Calculated properties

Formula  Space group  Method  Remark  net magnetization [μ_B/atom]
ScZnAsS  #186  r2SCAN  -  0.0
KCdScTe₃  #63  r2SCAN  -  0.0
CsAuOF₂  #11  HSE06  -  0.0
LiH₅TeO₆  #1  r2SCAN+rVV10  -  0.0
Ca₃Mg₃Sb₄  #166  r2SCAN  -  0.0
TlMnO₃  #62  r2SCAN  -  0.8
Si₃Br₂Cl₅  #2  r2SCAN+D4  -  0.0
LiYS₂  #65  HSE06  -  0.0
Ni₆GeS₂  #107  r2SCAN  the magnetic order is undecided  0.0
LiAlSiO4  Pc  HSE06  -  0.0
BaBe2N2  P4/mbm  r2SCAN+rVV10  -  0.0
KCuH₂  #122  r2SCAN  -  0.0
PaCoAs₂  #129  r2SCAN  the magnetic order is undecided  0.2
NiGe₂  #64  r2SCAN  -  0.0
SrCaGe  #62  r2SCAN  -  0.0
jacutingaite (HgPt₂Se₃)  -  r2SCAN  -  0.0
BeSc(SH)3S  P1  r2SCAN+rVV10  -  0.0
ZrPdP  #194  r2SCAN  -  0.0
MnSbF₈  #63  r2SCAN+U+rVV10  -  0.0
MnCuSn  #129  r2SCAN  -  1.4
KCO2F  P21/m  PBE0  -  0.0
RbV₂Br₇  #141  r2SCAN+U+rVV10  -  0.4
Li₂TiO₃  #12  r2SCAN+U  -  0.0
HgTa₃S₆  #63  r2SCAN  -  0.0
ScCuAl2  Cmcm  r2SCAN  -  0.0
NdIrSb  P63mc  r2SCAN  4f moments left out  0.0
KReN₂  #166  r2SCAN+rVV10  -  0.0
KCu₄Te₄  #51  r2SCAN  -  0.0
ThPO₃F₃  #9  r2SCAN  -  0.0
LiMnTiO₄  #12  r2SCAN+U  -  0.0
K₂Zn₃Se₄  #21  HSE06  -  0.0
La₂NBr₃  #72  r2SCAN+rVV10  -  0.0